hydrogenated amorphous silicon carbide (SiC:H) with 42% H (modelled as Si40C44H60), reaction Si-H + H2 → Si-H + H2 of one molecule with one Si-H bond, at one 1.48 Å bond picked as typical, with the attacked Si bonded to H at 1.48, C at 1.84, C at 1.88 and C at 1.95 Å, and the leaving H to 1 Si / r²SCAN+rVV10 (remark: this method missed its lab check on reaction energies; the glass is a bond-switching model; an exchange, so it measures only a rearrangement of the glass) / Δ_rG at 25 °C and gas partial pressures of 1 bar each, with the by-product released as a gas 0.00 eV / Δ_rG at 400 °C and gas partial pressures of 1 bar each, with the by-product released as a gas 0.00 eV / Δ_rG at 900 °C and gas partial pressures of 1 bar each, with the by-product released as a gas 0.00 eV
a-SiCN:H with 39 at.% H (modeled as Si36N22C28H54), reaction Si-C + H2O → Si-OH + H-C of one molecule with one Si-C bond, at one 1.91 Å bond picked for a low transition state, with the attacked Si bonded to 1 N and 3 C, and the leaving C to 4 Si at angles of 99°, 102° and 108° to the bond / r²SCAN+rVV10 (remark: this method missed its lab check on reaction energies; the glass is a bond-switching model) / change in Gibbs free energy on reaction at 1 bar per gaseous species and 25 °C 0.27 eV / change in Gibbs free energy on reaction at 1 bar per gaseous species and 400 °C 0.91 eV / change in Gibbs free energy on reaction at 1 bar per gaseous species and 900 °C 1.73 eV
organosilica glass (SiCOH) with equimolar CH3 and Si (model composition Si22C22O33H66), reaction Si-O + NH3 → Si-NH2 + H-O of one molecule with one Si-O bond, at one 1.62 Å bond picked as typical, with the attacked Si bonded to 3 O and 1 C, and the leaving O to 2 Si at an angle of 150° to the bond / r²SCAN+rVV10 (remark: this method missed its lab check on reaction energies; the glass is a bond-switching model) / change in Gibbs free energy on reaction at 1 bar per gaseous species and 25 °C 0.80 eV / change in Gibbs free energy on reaction at 1 bar per gaseous species and 400 °C 1.37 eV / change in Gibbs free energy on reaction at 1 bar per gaseous species and 900 °C 2.06 eV
fluorosilicate glass (SiOF) with 7% F (modelled as Si36F8O68), reaction Si-O + HCl → Si-Cl + H-O of one molecule with one Si-O bond, at one 1.62 Å bond picked for a low transition state, with the attacked Si bonded to 4 O, and the leaving O to 2 Si at an angle of 131° to the bond / r²SCAN+rVV10 (remark: this method missed its lab check on reaction energies; the glass is a bond-switching model) / change in Gibbs free energy on reaction at 1 bar per gaseous species and 25 °C 1.26 eV / change in Gibbs free energy on reaction at 1 bar per gaseous species and 400 °C 1.82 eV / change in Gibbs free energy on reaction at 1 bar per gaseous species and 900 °C 2.54 eV
organosilicate glass (SiCOH) with two methyl groups to three Si (modelled as Si27C18O45H54), reaction Si-O + H2O → Si-OH + H-O of one molecule with one Si-O bond, at one 1.63 Å bond picked for a low transition state, with the attacked Si bonded to 4 O, and the leaving O to 2 Si at an angle of 126° to the bond / r²SCAN+rVV10 (remark: this method missed its lab check on reaction energies; the glass is a bond-switching model) / change in Gibbs free energy on reaction at 1 bar per gaseous species and 25 °C 0.14 eV / change in Gibbs free energy on reaction at 1 bar per gaseous species and 400 °C 0.71 eV / change in Gibbs free energy on reaction at 1 bar per gaseous species and 900 °C 1.42 eV